Computed values

Q: What does r2SCAN+rVV10 give for the etch step (*Si)GeHCl2 → *SiH + GeCl2(g) (GeCl2 leaving) on (111) surface of silicon with every outermost atom terminated by a single hydrogen atom (cell area 1.15 nm²) (remark: its k-points omit Γ, so the gap may be too wide)?
A: The slab LUMO energy vs. vacuum after reaction, with any gas-phase product removed is -3.62 eV.